Computed values

r2SCAN meta-GGA predicts that trigonal MnRh3Al2 [P-3m1] has a mean atoms-in-molecules (AIM) basin volume for Mn of 9.9 Å3, a mean atoms-in-molecules (AIM) basin volume for Rh of 20.0 Å3 and a mean atoms-in-molecules (AIM) basin volume for Al of 5.4 Å3. r2SCAN meta-GGA predicts that Mg2RhGa8 [P4/mmm] has a number of 4d electrons per rhodium atom in filled states of 8.4, a Rh 4d-band center vs. E_F (occupied states) of -3.13 eV, a number of 4s electrons per gallium atom in filled states of 1.2, a Ga 4s-band center vs. E_F (occupied states) of -6.14 eV, a number of 4p electrons per gallium atom in filled states of 2.2 and a Ga 4p-band center vs. E_F (occupied states) of -3.94 eV. r2SCAN meta-GGA gives tetragonal Ni9In2Sn [P4/mmm] a total magnetic moment per atom of 0.2 μB per atom. r²SCAN+rVV10 gives orthorhombic KYCdTe3 [Cmcm] an EFG V_zz (Cd) of -4.60 ×10²¹ V/m² and an electric field gradient asymmetry η at the cadmium nucleus of 0.65.